DFT results

Q: What does DFT (r2SCAN) give for CsO5TaTi (#12)?
A: The formation energy per atom is -3.1 eV per atom.

Task: estimate the DFT-PBE result for CsF4I (#140).
Answer: formation energy per atom -2.0 eV per atom

Q: What does DFT-PBE give for scandium monosilicide (#221)?
A: The formation energy per atom is -0.4 eV per atom.

Q: What does DFT (r2SCAN) give for Ge2Rh2Ru3Ti3 (#129)?
A: The formation energy per atom is -0.8 eV per atom.